First-principles data

monoclinic TiHfO₄ in Pc by HSE03 → computed band gap 4.23 eV [experimental value: TiHfO4 (orthorhombic, Pbcn): optical gap 3.42 eV (film, annealed, indirect allowed transition, XPS Hf:Ti 0.38:0.62, optical absorption)]